Computed values

* Cu$_2$MoTi (Imm2, #44): BEEF-vdW ΔE$_f$ 0.18 eV/atom
* LaBr$_2$ (R3m, #160): rVV10 mean magnitude of the group velocity on the Fermi surface 1.055 10⁵ m/s